Calculated properties

r²SCAN shifted to the HSE06 gap + SOC predicts that RbCaI3 (space group No. 63) has a RI at 589 nm (along a) of 1.92, a n (E ∥ b, λ = 589 nm) of 1.91 and a real part of the refractive index for E ∥ c at 589 nm of 1.92.

r²SCAN gives MoNi3Pt4 (space group I4/mmm) a crystal density of 16 g/cm³.

r²SCAN shifted to the HSE06 gap predicts that Na2NpO2F4 (space group No. 12) has a refractive index for 589 nm light polarised at an angle of 33° to the a-axis of 1.50, a n (E ∥ b, λ = 589 nm) of 1.59 and a refractive index at 589 nm at 50° to the c axis of 1.73.

r²SCAN+rVV10 predicts that MgHgTe2 (space group No. 115) has a mean Bader charge on magnesium atoms of 1.60 e, a mean Bader charge on mercury atoms of 0.19 e and a mean Bader charge on tellurium atoms of -0.90 e.

r²SCAN gives ScZr2Ru3 (space group No. 123) a scandium electric field gradient (V_zz) of -0.04 ×10²¹ V/m².

r²SCAN predicts that Ta4NiGe (space group No. 97) has an elastic shear modulus of 124 GPa, an E-modulus of 314 GPa, a transverse contraction ratio of 0.27, a crystal density of 14.7 g/cm³, a K of 226 GPa and an elastic anisotropy index Aᵁ of 0.06.

r²SCAN+rVV10 shifted to the HSE06 gap predicts that BaNd2S4 (space group No. 62) has a refractive index extrapolated to infinite wavelength of 2.40, an optical permittivity ε_opt of 5.77, a real part of the complex refractive index at 589 nm of 2.54, a Δn (long-wavelength limit) of 0.023, a Δn at 589 nm of 0.024 and a threshold energy for direct absorption of 1 per micrometer of 3.10 eV.

r²SCAN gives the Mössbauer hyperfine parameters of 119Sn in SrRh4Sn2 (space group No. 136) a Sn isomer shift δ (vs. CaSnO3 or SnO2) of 1.71 mm/s, a Sn quadrupole splitting of -1.01 mm/s, a tin electric field gradient (V_zz) of 12.2 ×10²¹ V/m² and an EFG asymmetry (Sn) of 0.19.

r²SCAN+rVV10 gives C4H4BaO6 (barium tartrate) (space group No. 14) an energy above the hull (EAH) of 128 meV/atom, a crystal binding energy relative to isolated atoms of 5.24 eV per atom and a crystal density of 3.19 g/cm³.

HSE06 predicts that CrPaTiO6 (space group No. 163) has a maximum absolute local magnetic moment on Cr (atomic-sphere integration) of 2.54 Bohr magnetons.

r²SCAN+rVV10 predicts that NH4CN7 (space group No. 4) has a mean atoms-in-molecules (AIM) basin volume for C of 5.1 Å^3, a mean atoms-in-molecules (AIM) basin volume for H of 2.7 Å^3 and a mean atoms-in-molecules (AIM) basin volume for N of 13.5 Å^3.

r²SCAN+U gives MnFeF5 (space group C2/c) a hole effective mass along a* of 0.76 m₀, a hole eff. mass (b direction) of 3.8 m₀ and a hole effective mass along [001] of 6.4 m₀.